Computed values

* SnWO4 (P21/c): HSE06 calculated smallest direct gap 3.25 eV; vs experiment: SnWO4 (β, P213): optical gap = 2.91 eV (powder, microcubes)
* HoPd5Ge (P4/mmm): r2SCAN (remark: 4f levels left out) calculated bandgap energy 0.00 eV